DFT results

Formula & Symmetry & Case & Theory & Remark & Result \\
\hline
W2MoCrN4 & Cm & neutral W vacancy (site 2 of 2), 24-atom cell & DFT-r2SCAN & doubtful & net spin moment of the cell 6.616 μB \\
InGaSe2 & - & Zn substituting for In in a sheet, 1 in 8 & DFT-PBEsol & doubtful: the moment doesn't fit the electron count, so bands are partly filled on this k-mesh & net spin moment of the cell 0.501 μB; largest spin moment on one atom 0.035 μB \\
α-trisilicon tetranitride & - & carbon-on-nitrogen substitution (site 4 of 4), 1 in 16 & PBE+D3 & - & net spin moment of the cell 1 μB; largest spin moment on one atom 0.390 μB \\
BaBe3O4 & P-62c, hexagonal & chlorine-on-oxygen substitution (5-fold site), 1 in 32 & PBE+D3(BJ) & - & net spin moment of the cell 1.001 μB; largest spin moment on one atom 0.032 μB \\
KAg2SbS4 & I-42m, tetragonal & manganese-on-silver substitution, 1 in 8 & DFT-PBE & doubtful: the moment doesn't fit the electron count, so bands are partly filled on this k-mesh & net spin moment of the cell 4.25 μB; largest spin moment on one atom 3.906 μB \\
InGaAl2O6 & R3 & Cd substituting for Al (site 1 of 2), 1 in 8 & PBE+D3 & - & net spin moment of the cell 1 μB; largest spin moment on one atom 0.133 μB \\
ordered InP0.5As0.5 & P-4m2, tetragonal & neutral arsenic self-interstitial, 32-atom cell & DFT-PBE & - & net spin moment of the cell 0.926 μB; largest spin moment on one atom 0.159 μB \\
WVS2Se2 & P3m1, trigonal & neutral selenium-on-tungsten antisite, 24-atom cell & HSEsol & - & net spin moment of the cell 3.99 μB; largest spin moment on one atom 1.016 μB \\
Al2NP & R3m, rhombohedral & neutral vacancy on the nitrogen sublattice, 28-atom cell & DFT-PBE & doubtful: the moment doesn't fit the electron count, so bands are partly filled on this k-mesh & net spin moment of the cell 0.786 μB; largest spin moment on one atom 0.039 μB \\
wurtzite carborundum & - & neutral vacancy on the silicon sublattice, 48-atom cell & HSE06+D3(BJ)-ATM & - & net spin moment of the cell 2 μB; largest spin moment on one atom 0.344 μB \\
ordered Sc0.5Ga0.5N & R-3m, rhombohedral & neutral vacancy on the gallium sublattice, 28-atom cell & DFT-PBE & doubtful & net spin moment of the cell 0.446 μB; largest spin moment on one atom 0.053 μB \\
HfSiO4 & Cmmm & neutral Si vacancy, 24-atom cell & DFT-PBEsol & - & net spin moment of the cell 3.984 μB; largest spin moment on one atom 0.801 μB \\
ordered CdSe0.5Te0.5 & R3m, rhombohedral & antimony-on-selenium substitution, 1 in 7 & DFT-r2SCAN & - & net spin moment of the cell 1 μB; largest spin moment on one atom 0.229 μB \\
ordered In0.5Ga0.5S & P-6m2, hexagonal & neutral hydrogen interstitial defect, 32-atom cell & DFT (LDA) & doubtful & net spin moment of the cell 0.000 μB; largest spin moment on one atom 0.000 μB \\
Mn2SiS4 olivine & - & aluminum-on-manganese substitution (site 2 of 2), 1 in 8 & DFT-PBE & - & net spin moment of the cell 34 μB; largest spin moment on one atom 4.343 μB \\
ordered In0.4Ga0.2Al0.4P & Cm, monoclinic & neutral vacancy on the indium sublattice (site 2 of 2), 30-atom cell & PBEsol+D3(BJ) & doubtful & net spin moment of the cell 0.939 μB \\
ordered SnS1.5Te0.5 & Ima2, orthorhombic & antimony-on-tin substitution (next to 4 S and 2 Te), 1 in 8 & DFT-HSE06 & doubtful & net spin moment of the cell 0.002 μB; largest spin moment on one atom 0.001 μB \\
Ga5AlN6 & Cm, monoclinic & neutral vacancy on the gallium sublattice (site 4 of 5), 36-atom cell & DFT-PBEsol & doubtful & net spin moment of the cell 3 μB \\
ordered Ge0.25Si0.75O2 & P-4, tetragonal & arsenic-on-oxygen substitution (next to 2 Si), 1 in 16 & DFT-PBEsol & - & net spin moment of the cell 1 μB; largest spin moment on one atom 0.317 μB \\
PbB2SnO6 & R-3, rhombohedral & neutral vacancy on the boron sublattice, 40-atom cell & DFT-PBE & - & net spin moment of the cell 1 μB; largest spin moment on one atom 0.198 μB \\
Ba2CoO4 & Pnma, orthorhombic & neutral oxygen self-interstitial, 28-atom cell & DFT-r2SCAN & not the ground state & net spin moment of the cell 18 μB; largest spin moment on one atom 2.912 μB \\
rutile titanium(IV) oxide & - & neutral vacancy on the titanium sublattice, under -1% of biaxial strain in the (001) plane, 48-atom cell & DFT-PBEsol & - & net spin moment of the cell 2.096 μB; largest spin moment on one atom 0.736 μB \\
La2FeAlO6 & R-3, rhombohedral & neutral vacancy on the lanthanum sublattice, 40-atom cell & DFT-PBEsol & - & net spin moment of the cell 16.98 μB; largest spin moment on one atom 3.560 μB \\
ScBiO3 & R3c & Fe substituting for Sc, 1 in 6 & DFT-PBE & - & net spin moment of the cell 5 μB; largest spin moment on one atom 3.951 μB \\